First-principles data

Ag3La2GaO6 in C2/m
functional: SevenNet-0 (machine-learned potential)
remark: doubtful: the cell and its end members may not have kept one structure
energy of mixing from AgGaO2 and AgLaO2 in the R-3m structure: 88.44 meV/atom

PdCu2Sn2(11-20) surface in P-6m2, t_film = 8.8 Å
functional: r2SCAN+SOC
work function: 4.6 eV